Relaxed structures from a DFT study of Be on Ga's site at the threading edge (a-type) dislocation in GaN (P63mc)

They can include metastable forms and reference structures, such as a clean host or a free molecule. Learned potentials proposed many of the starting structures, and made any amorphous part.

The defect in the dipole's cell (BeGa339N340, charge -1), relaxed in r2SCAN:
680
Lattice="27.1054 0 -0.0001 1.511 27.6512 -0.0001 0 0 10.3674" pbc="T T T"
Ga 16.191 1.613 0.001
Ga 19.521 1.554 0
Ga 22.858 1.603 0.001
Ga 12.823 1.769 0.002
Ga 26.244 1.753 0.002
Ga 2.552 1.935 0.003
Ga 9.428 1.946 0.003
Ga 5.994 2.12 0
Ga 17.883 4.298 -0.001
Ga 4.118 4.736 0.004
Ga 7.868 4.753 0.005
Ga 10.045 7.404 0
Ga 14.919 9.954 0.001
Ga 11.9 10.135 0.004
Ga 27.186 10.053 0.001
Ga 8.97 10.418 0.001
Ga 13.513 12.902 0.002
Ga 1.432 13.061 0
Ga 10.532 13.126 0.004
Ga 4.446 13.267 0.003
Ga 7.514 13.287 0.004
Ga 15.113 15.664 -0.001
Ga 12.095 15.863 0.005
Ga 2.88 15.972 0.004
Ga 9.051 16.014 0.007
Ga 5.965 16.055 0.006
Ga 16.75 18.41 0.002
Ga 25.31 18.47 0.001
Ga 13.711 18.603 0.005
Ga 1.26 18.679 0.004
Ga 10.629 18.745 0.007
Ga 4.372 18.793 0.006
Ga 7.507 18.813 0.007
Ga 15.583 21.281 -0.001
Ga 12.344 21.444 0.002
Ga 2.649 21.485 0.002
Ga 9.119 21.539 0.004
Ga 5.89 21.555 0.003
Ga 21.031 23.687 0.003
Ga 17.534 23.884 0.005
Ga 24.536 23.902 0.004
Ga 14.149 24.073 0.002
Ga 27.942 24.096 0.002
Ga 4.193 24.24 0.002
Ga 10.811 24.224 0.003
Ga 7.506 24.282 0.003
Ga 19.348 26.488 0
Ga 22.717 26.49 0
Ga 15.945 26.657 0.004
Ga 26.134 26.661 0.003
Ga 2.438 26.84 0.003
Ga 12.557 26.836 0.003
Ga 5.833 26.992 0.002
Ga 9.177 26.99 0.003
N 21.037 15.294 1.767
N 17.978 9.822 1.943
N 21.077 9.782 1.94
N 24.169 9.864 1.941
N 14.906 9.958 1.948
N 11.878 10.147 1.949
N 27.211 10.056 1.944
N 3.035 10.377 1.928
N 8.943 10.419 1.93
N 5.988 10.651 1.906
N 19.528 12.563 1.923
N 22.571 12.584 1.922
N 16.504 12.708 1.938
N 25.581 12.777 1.935
N 13.51 12.918 1.947
N 1.435 13.068 1.939
N 10.533 13.137 1.943
N 4.437 13.294 1.934
N 7.526 13.315 1.936
N 18.047 15.434 1.921
N 24.022 15.476 1.919
N 15.088 15.686 1.943
N 26.969 15.782 1.939
N 12.09 15.881 1.947
N 2.883 15.99 1.943
N 9.059 16.031 1.946
N 5.969 16.068 1.945
N 19.571 18.108 1.896
N 22.488 18.125 1.894
N 16.694 18.441 1.939
N 25.363 18.498 1.936
N 13.686 18.622 1.947
N 1.283 18.694 1.945
N 4.381 18.8 1.949
N 18.59 21.149 1.925
N 23.463 21.17 1.924
N 15.493 21.299 1.95
N 26.577 21.34 1.948
N 19.521 1.532 1.966
N 16.193 1.589 1.968
N 22.856 1.575 1.967
N 12.819 1.747 1.968
N 26.249 1.726 1.967
N 2.558 1.91 1.971
N 9.422 1.925 1.971
N 5.994 2.087 1.978
N 17.882 4.281 1.961
N 21.164 4.267 1.961
N 24.472 4.337 1.962
N 14.587 4.374 1.964
N 0.729 4.496 1.966
N 11.243 4.536 1.968
N 4.167 4.707 1.976
N 7.818 4.726 1.977
N 19.524 7.013 1.953
N 22.733 7.034 1.953
N 16.324 7.079 1.955
N 25.954 7.147 1.955
N 13.121 7.215 1.959
N 2.092 7.361 1.955
N 9.893 7.414 1.958
N 5.211 7.797 1.956
N 6.78 7.807 1.957
N 7.51 18.82 1.951
N 10.624 18.757 1.95
N 12.317 21.447 1.955
N 2.676 21.482 1.955
N 5.898 21.55 1.957
N 9.114 21.536 1.958
N 21.031 23.636 1.981
N 17.515 23.882 1.97
N 24.554 23.896 1.969
N 14.138 24.061 1.964
N 27.954 24.08 1.963
N 4.197 24.222 1.964
N 10.809 24.21 1.964
N 7.507 24.268 1.964
N 19.351 26.461 1.972
N 22.713 26.46 1.971
N 15.942 26.636 1.968
N 26.138 26.635 1.968
N 2.441 26.813 1.967
N 12.555 26.814 1.968
N 5.83 26.967 1.97
N 9.18 26.967 1.97
Ga 19.555 14.403 2.527
Ga 22.531 14.423 2.527
Ga 21.036 17.043 2.51
Ga 19.916 19.917 2.484
Ga 22.141 19.933 2.482
Ga 17.851 0.672 2.593
Ga 21.191 0.671 2.593
Ga 14.474 0.825 2.595
Ga 24.582 0.822 2.595
Ga 0.885 0.999 2.596
Ga 11.087 1.003 2.597
Ga 4.306 1.17 2.595
Ga 7.681 1.172 2.595
Ga 16.219 3.44 2.594
Ga 19.521 3.383 2.593
Ga 22.829 3.425 2.593
Ga 12.884 3.589 2.595
Ga 26.182 3.566 2.594
Ga 2.48 3.752 2.6
Ga 9.5 3.769 2.6
Ga 5.994 3.967 2.601
Ga 17.91 6.128 2.593
Ga 21.135 6.113 2.592
Ga 14.689 6.221 2.594
Ga 24.371 6.181 2.592
Ga 0.524 6.336 2.593
Ga 11.452 6.38 2.594
Ga 3.815 6.533 2.595
Ga 8.176 6.555 2.598
Ga 16.408 8.925 2.594
Ga 19.521 8.858 2.59
Ga 22.648 8.878 2.59
Ga 25.751 8.989 2.594
Ga 13.328 9.062 2.598
Ga 1.696 9.19 2.599
Ga 10.293 9.249 2.601
Ga 4.609 9.555 2.594
Ga 7.378 9.572 2.595
Ga 21.057 11.621 2.581
Ga 17.991 11.663 2.587
Ga 24.119 11.705 2.586
Ga 14.953 11.805 2.594
Ga 27.144 11.901 2.591
Ga 11.951 12.001 2.596
Ga 3.003 12.2 2.595
Ga 8.975 12.242 2.597
Ga 5.987 12.408 2.597
Ga 16.517 14.543 2.586
Ga 25.564 14.61 2.585
Ga 13.535 14.768 2.593
Ga 1.427 14.9 2.592
Ga 10.534 14.97 2.596
Ga 4.442 15.099 2.597
Ga 7.507 15.12 2.598
Ga 18.067 17.243 2.579
Ga 24.004 17.284 2.578
Ga 15.138 17.529 2.59
Ga 26.929 17.616 2.59
Ga 12.12 17.717 2.595
Ga 2.856 17.811 2.595
Ga 5.95 17.889 2.597
Ga 9.054 17.855 2.597
Ga 16.988 20.257 2.585
Ga 25.075 20.306 2.583
Ga 13.864 20.45 2.588
Ga 28.217 20.515 2.588
Ga 4.304 20.626 2.592
Ga 7.504 20.649 2.594
Ga 10.694 20.586 2.592
Ga 19.163 22.899 2.591
Ga 22.902 22.917 2.59
Ga 15.767 23.115 2.586
Ga 26.312 23.151 2.586
Ga 2.558 23.309 2.59
Ga 12.437 23.276 2.59
Ga 5.863 23.382 2.593
Ga 9.145 23.37 2.593
Ga 21.031 25.538 2.589
Ga 17.602 25.713 2.592
Ga 24.469 25.725 2.592
Ga 14.209 25.893 2.594
Ga 27.882 25.909 2.593
Ga 4.165 26.061 2.594
Ga 7.505 26.11 2.594
Ga 10.839 26.051 2.594
N 21.038 17.006 4.446
N 17.913 6.129 4.546
N 21.128 6.115 4.545
N 14.712 6.219 4.547
N 24.348 6.183 4.545
N 0.446 6.324 4.543
N 11.535 6.365 4.546
N 3.561 6.491 4.526
N 8.438 6.511 4.527
N 19.516 8.845 4.535
N 16.406 8.91 4.538
N 22.643 8.865 4.534
N 13.342 9.043 4.54
N 25.739 8.972 4.535
N 1.661 9.168 4.534
N 10.334 9.224 4.538
N 4.538 9.539 4.507
N 7.453 9.556 4.508
N 17.972 11.637 4.528
N 21.056 11.599 4.523
N 24.137 11.678 4.526
N 14.94 11.784 4.536
N 27.156 11.882 4.532
N 11.944 11.979 4.54
N 3.002 12.193 4.527
N 8.98 12.235 4.53
N 5.989 12.372 4.517
N 19.505 14.353 4.478
N 22.583 14.373 4.477
N 16.497 14.527 4.527
N 25.586 14.596 4.525
N 13.521 14.748 4.538
N 1.44 14.889 4.532
N 10.525 14.959 4.538
N 4.451 15.083 4.532
N 7.5 15.104 4.534
N 18.084 17.242 4.51
N 23.991 17.285 4.509
N 15.149 17.517 4.536
N 26.919 17.609 4.533
N 12.121 17.708 4.542
N 2.855 17.805 4.539
N 9.05 17.848 4.543
N 5.948 17.884 4.541
N 20.247 19.85 4.537
N 21.814 19.861 4.535
N 17.134 20.251 4.542
N 24.933 20.304 4.54
N 13.906 20.451 4.549
N 28.176 20.52 4.547
N 4.292 20.633 4.549
N 10.704 20.589 4.55
N 7.502 20.654 4.55
N 17.847 0.696 4.561
N 21.195 0.697 4.56
N 14.473 0.849 4.559
N 24.583 0.85 4.558
N 0.885 1.028 4.561
N 11.087 1.027 4.561
N 4.312 1.204 4.566
N 7.676 1.203 4.566
N 19.519 3.397 4.554
N 22.828 3.442 4.554
N 16.218 3.454 4.555
N 12.89 3.603 4.557
N 26.176 3.584 4.556
N 2.468 3.765 4.564
N 9.514 3.78 4.565
N 5.995 4.026 4.577
N 19.21 22.934 4.564
N 22.857 22.953 4.562
N 15.785 23.128 4.557
N 26.295 23.169 4.556
N 2.553 23.329 4.555
N 12.441 23.292 4.556
N 5.861 23.399 4.555
N 9.145 23.385 4.555
N 21.032 25.576 4.567
N 17.606 25.737 4.561
N 24.465 25.752 4.56
N 14.209 25.918 4.559
N 27.88 25.938 4.558
N 4.168 26.089 4.56
N 7.505 26.133 4.559
N 10.834 26.076 4.56
Ga 4.883 7.716 5.09
Ga 7.11 7.731 5.092
Ga 16.191 1.613 5.185
Ga 19.521 1.554 5.184
Ga 22.858 1.603 5.185
Ga 12.823 1.768 5.186
Ga 26.244 1.754 5.186
Ga 2.553 1.934 5.187
Ga 9.428 1.946 5.187
Ga 5.995 2.12 5.184
Ga 17.883 4.297 5.183
Ga 21.162 4.285 5.183
Ga 14.595 4.389 5.182
Ga 24.463 4.357 5.182
Ga 0.707 4.511 5.181
Ga 11.265 4.546 5.181
Ga 4.119 4.736 5.188
Ga 7.868 4.753 5.189
Ga 19.523 7.022 5.181
Ga 22.718 7.044 5.181
Ga 16.337 7.083 5.182
Ga 13.17 7.214 5.182
Ga 25.907 7.153 5.181
Ga 1.942 7.355 5.182
Ga 10.044 7.403 5.184
Ga 17.979 9.82 5.182
Ga 21.074 9.786 5.179
Ga 24.16 9.863 5.183
Ga 14.915 9.95 5.185
Ga 27.19 10.05 5.185
Ga 11.899 10.135 5.188
Ga 3.009 10.377 5.183
Ga 8.97 10.418 5.184
Ga 5.989 10.576 5.173
Ga 19.524 12.566 5.174
Ga 22.574 12.587 5.174
Ga 16.504 12.699 5.181
Ga 25.581 12.769 5.18
Ga 13.508 12.9 5.186
Ga 1.438 13.06 5.184
Ga 10.53 13.126 5.188
Ga 4.448 13.267 5.187
Ga 7.514 13.287 5.188
Ga 21.038 15.258 5.158
Ga 18.072 15.415 5.173
Ga 24 15.458 5.172
Ga 15.092 15.665 5.184
Ga 26.968 15.766 5.183
Ga 12.088 15.864 5.189
Ga 2.888 15.973 5.188
Ga 9.049 16.015 5.191
Ga 5.967 16.055 5.19
Ga 19.66 18.075 5.17
Ga 22.403 18.092 5.17
Ga 16.743 18.412 5.184
Ga 25.317 18.472 5.183
Ga 13.709 18.603 5.189
Ga 1.263 18.68 5.188
Ga 10.628 18.746 5.191
Ga 4.373 18.794 5.19
Ga 7.507 18.814 5.19
Ga 18.859 21.098 5.182
Ga 23.2 21.12 5.18
Ga 15.583 21.282 5.183
Ga 26.492 21.328 5.182
Ga 12.344 21.445 5.186
Ga 2.649 21.485 5.185
Ga 9.119 21.539 5.188
Ga 5.89 21.555 5.187
Ga 21.031 23.691 5.187
Ga 17.533 23.889 5.189
Ga 24.538 23.907 5.188
Ga 14.149 24.073 5.186
Ga 27.942 24.097 5.186
Ga 4.194 24.24 5.186
Ga 10.811 24.224 5.186
Ga 7.506 24.282 5.187
Ga 19.347 26.49 5.184
Ga 22.717 26.491 5.184
Ga 15.945 26.658 5.187
Ga 26.135 26.662 5.187
Ga 2.439 26.84 5.187
Ga 12.557 26.836 5.187
Ga 5.833 26.992 5.186
Ga 9.177 26.99 5.186
N 19.521 1.533 7.15
N 17.882 4.281 7.145
N 21.164 4.267 7.145
N 24.471 4.337 7.146
N 14.587 4.374 7.148
N 19.524 7.014 7.137
N 22.733 7.035 7.137
N 16.324 7.08 7.14
N 25.953 7.149 7.14
N 13.121 7.215 7.143
N 2.091 7.362 7.139
N 9.893 7.414 7.142
N 5.211 7.797 7.14
N 6.78 7.808 7.141
N 17.979 9.825 7.128
N 21.077 9.785 7.122
N 24.168 9.867 7.126
N 14.907 9.958 7.132
N 11.878 10.147 7.133
N 27.21 10.056 7.127
N 3.035 10.377 7.112
N 8.943 10.419 7.114
N 5.988 10.651 7.09
N 19.529 12.58 7.111
N 22.57 12.6 7.11
N 16.505 12.708 7.121
N 25.58 12.777 7.118
N 13.511 12.918 7.131
N 1.434 13.068 7.122
N 10.534 13.137 7.127
N 4.437 13.294 7.118
N 7.526 13.315 7.12
N 21.037 15.298 7.062
N 18.062 15.425 7.107
N 24.008 15.467 7.105
N 15.092 15.686 7.128
N 26.965 15.782 7.124
N 12.092 15.88 7.131
N 2.881 15.989 7.127
N 9.059 16.031 7.13
N 5.968 16.068 7.129
N 19.584 18.097 7.086
N 22.475 18.113 7.084
N 16.696 18.441 7.119
N 25.36 18.497 7.117
N 13.688 18.621 7.131
N 1.281 18.694 7.128
N 4.381 18.8 7.133
N 7.51 18.82 7.135
N 10.624 18.757 7.134
N 18.59 21.148 7.11
N 23.463 21.168 7.109
N 15.493 21.299 7.133
N 26.577 21.34 7.132
N 12.317 21.447 7.139
N 2.676 21.482 7.138
N 5.898 21.55 7.141
N 9.114 21.536 7.141
N 14.138 24.061 7.147
N 27.953 24.079 7.147
N 4.197 24.222 7.147
N 10.809 24.21 7.148
N 7.507 24.268 7.148
N 16.193 1.589 7.151
N 22.856 1.575 7.151
N 12.819 1.747 7.152
N 26.248 1.726 7.151
N 2.558 1.91 7.154
N 9.423 1.925 7.155
N 5.994 2.087 7.162
N 0.729 4.496 7.15
N 11.243 4.536 7.152
N 4.167 4.707 7.16
N 7.818 4.726 7.161
N 21.031 23.636 7.164
N 17.516 23.881 7.154
N 24.554 23.896 7.153
N 19.351 26.461 7.155
N 22.713 26.46 7.155
N 15.942 26.636 7.152
N 26.138 26.635 7.152
N 2.441 26.813 7.151
N 12.555 26.814 7.151
N 5.83 26.967 7.154
N 9.18 26.967 7.154
Ga 19.916 19.916 7.675
Ga 22.141 19.932 7.673
Ga 17.851 0.672 7.777
Ga 21.191 0.671 7.776
Ga 14.475 0.825 7.779
Ga 24.582 0.822 7.778
Ga 0.885 0.999 7.78
Ga 11.087 1.003 7.781
Ga 4.306 1.17 7.778
Ga 7.681 1.172 7.778
Ga 16.219 3.44 7.777
Ga 19.521 3.383 7.777
Ga 22.829 3.425 7.777
Ga 12.884 3.589 7.779
Ga 26.182 3.566 7.778
Ga 2.48 3.752 7.783
Ga 9.5 3.769 7.784
Ga 5.994 3.967 7.785
Ga 17.911 6.129 7.777
Ga 21.135 6.114 7.776
Ga 14.69 6.222 7.778
Ga 24.371 6.182 7.776
Ga 0.524 6.336 7.777
Ga 11.452 6.38 7.778
Ga 3.815 6.533 7.779
Ga 8.176 6.555 7.781
Ga 16.409 8.927 7.78
Ga 19.522 8.859 7.776
Ga 22.647 8.879 7.776
Ga 25.75 8.991 7.78
Ga 13.328 9.062 7.782
Ga 1.696 9.191 7.783
Ga 10.294 9.249 7.785
Ga 4.609 9.555 7.778
Ga 7.378 9.572 7.778
Ga 21.057 11.624 7.768
Ga 17.993 11.666 7.775
Ga 24.117 11.707 7.775
Ga 14.954 11.805 7.779
Ga 27.143 11.902 7.777
Ga 11.952 12.001 7.78
Ga 3.002 12.2 7.779
Ga 8.975 12.242 7.781
Ga 5.986 12.408 7.78
Ga 19.545 14.399 7.814
Ga 22.541 14.419 7.814
Ga 16.521 14.542 7.775
Ga 25.56 14.609 7.773
Ga 13.537 14.768 7.779
Ga 1.425 14.9 7.778
Ga 10.535 14.97 7.781
Ga 4.441 15.099 7.782
Ga 7.507 15.12 7.783
Ga 21.036 17.06 7.8
Ga 18.067 17.241 7.761
Ga 24.004 17.282 7.76
Ga 15.14 17.531 7.777
Ga 26.927 17.617 7.776
Ga 12.121 17.718 7.779
Ga 2.855 17.811 7.78
Ga 5.95 17.889 7.781
Ga 9.054 17.855 7.781
Ga 16.988 20.256 7.77
Ga 25.076 20.305 7.769
Ga 13.864 20.45 7.772
Ga 28.217 20.515 7.772
Ga 4.304 20.626 7.776
Ga 7.504 20.649 7.778
Ga 10.694 20.586 7.776
Ga 19.163 22.898 7.777
Ga 22.901 22.916 7.776
Ga 15.767 23.114 7.77
Ga 26.312 23.151 7.77
Ga 2.558 23.308 7.774
Ga 12.437 23.276 7.774
Ga 5.863 23.382 7.776
Ga 9.145 23.37 7.777
Ga 21.031 25.538 7.773
Ga 17.602 25.713 7.777
Ga 24.468 25.724 7.777
Ga 14.209 25.893 7.777
Ga 27.882 25.908 7.777
Ga 4.165 26.061 7.777
Ga 7.505 26.11 7.777
Ga 10.839 26.05 7.778
N 17.847 0.696 9.744
N 21.195 0.696 9.744
N 14.473 0.849 9.743
N 24.583 0.849 9.742
N 0.885 1.028 9.745
N 11.087 1.027 9.745
N 4.311 1.204 9.75
N 7.676 1.203 9.75
N 19.519 3.397 9.738
N 22.828 3.442 9.738
N 16.219 3.455 9.739
N 12.891 3.603 9.741
N 26.175 3.584 9.739
N 2.467 3.766 9.748
N 9.514 3.78 9.749
N 17.913 6.13 9.73
N 21.128 6.116 9.729
N 14.714 6.221 9.731
N 24.347 6.184 9.729
N 0.444 6.327 9.727
N 11.536 6.366 9.729
N 3.56 6.491 9.709
N 8.438 6.511 9.711
N 19.518 8.847 9.719
N 16.412 8.916 9.723
N 22.642 8.867 9.719
N 13.345 9.045 9.724
N 25.733 8.978 9.72
N 1.658 9.17 9.718
N 10.335 9.225 9.722
N 4.537 9.54 9.691
N 7.453 9.556 9.692
N 21.056 11.597 9.702
N 17.99 11.655 9.713
N 24.118 11.696 9.711
N 14.948 11.788 9.72
N 27.148 11.886 9.717
N 11.948 11.98 9.724
N 2.999 12.194 9.711
N 8.981 12.236 9.714
N 5.988 12.372 9.701
N 19.619 14.413 9.731
N 22.469 14.432 9.73
N 16.529 14.534 9.713
N 25.555 14.602 9.71
N 13.533 14.749 9.724
N 1.428 14.891 9.717
N 10.529 14.959 9.722
N 4.447 15.083 9.717
N 7.5 15.104 9.718
N 21.039 16.89 9.707
N 18.08 17.243 9.685
N 23.994 17.285 9.684
N 15.153 17.519 9.721
N 26.916 17.61 9.718
N 12.123 17.708 9.726
N 2.853 17.805 9.723
N 9.05 17.847 9.726
N 5.948 17.884 9.725
N 20.246 19.822 9.72
N 21.815 19.833 9.719
N 17.133 20.251 9.726
N 24.934 20.303 9.724
N 13.906 20.45 9.733
N 28.176 20.519 9.731
N 4.292 20.632 9.732
N 10.704 20.589 9.734
N 7.502 20.654 9.733
N 19.212 22.925 9.749
N 22.854 22.945 9.747
N 15.785 23.128 9.741
N 26.295 23.168 9.739
N 2.553 23.328 9.738
N 12.441 23.292 9.739
N 5.861 23.399 9.738
N 9.145 23.385 9.739
N 17.607 25.734 9.745
N 24.464 25.749 9.744
N 14.209 25.917 9.743
N 27.88 25.937 9.742
N 4.168 26.089 9.744
N 7.505 26.133 9.743
N 10.834 26.076 9.744
N 5.995 4.026 9.761
N 21.032 25.573 9.75
Ga 4.883 7.717 10.274
Ga 7.11 7.731 10.275
Be 21.04 15.261 10.324
Ga 19.677 18.025 10.349
Ga 22.387 18.043 10.349
Ga 21.162 4.286 10.366
Ga 14.596 4.39 10.366
Ga 24.463 4.358 10.365
Ga 0.706 4.513 10.364
Ga 11.266 4.547 10.365
Ga 19.524 7.025 10.365
Ga 22.718 7.046 10.364
Ga 16.34 7.088 10.365
Ga 13.171 7.215 10.365
Ga 25.904 7.157 10.364
Ga 1.941 7.356 10.366
Ga 17.987 9.834 10.364
Ga 21.074 9.794 10.363
Ga 24.152 9.877 10.365
Ga 3.008 10.378 10.366
Ga 5.988 10.576 10.357
Ga 19.551 12.611 10.351
Ga 22.546 12.632 10.351
Ga 16.516 12.706 10.364
Ga 25.569 12.777 10.363
Ga 18.132 15.417 10.354
Ga 23.94 15.459 10.353
Ga 26.946 15.765 10.365
Ga 18.864 21.083 10.364
Ga 23.195 21.105 10.362
Ga 26.491 21.327 10.366
